* Hf₃TiCN₃ (space group I4mm): PBEsol+DMFT maximum PM-phase persistent d-shell moment 0.143 Bohr magnetons, largest equal-time local magnetic moment of any d shell 1.466 Bohr magnetons, quasiparticle mass enhancement 1.117
* Cd2Si2P3Bi (space group C2): GW (G0W0@HSE06) computed energy gap 1.21 eV
* MgMnCo₂ (space group P4/mmm), -1.5% (001) biaxial strain: LDA average DOS within approximately ±0.2 eV of the Fermi level 0.917 states/eV per atom, ⟨v_F⟩ 1.856 10⁵ m/s, degree of spin polarisation around E_F 53.83 %, maximum spin magnetic moment on a single atom 1.884 Bohr magnetons
* Pb₂HfTiO₆ (space group R3): MACE-MPA-0 (machine-learned potential) (remark: doubtful: it relaxed to a cell whose proportions differ from the given one's by over 8%) ΔE_f -2.60 eV/atom
* copper aluminium diselenide (space group P4₂/m), +1.5% (001) biaxial strain: HSE06 computed E_g (direct) 4.072 eV, strain-induced change in total energy 0.467 meV/atom, mean in-plane stress σ_∥ (positive = tensile) 0.166 GPa [observed: unstrained CuAlSe2 (I-42d): band gap 2.7 eV]
* B2 CoFe (space group Pm3̄m): HSE06 net magnetization 2.50 μB per atom [observed: saturation moment per atom 2.42 μB (ordered alloy)]
* BaMo₂O₄ (space group Imma): HSE06 ΔE_f -1.93 eV/atom
* PdZn2 (space group P4/mmm): PET-MAD-S 1.6 (machine-learned potential) ΔE_f -0.35 eV/atom